Crystal; Symmetry; Method; Cell volume per atom [Å^3/atom]
YAl2; Fd-3m; PBE; 20.3
GeSb2Se4; R-3m; PBEsol; 23.5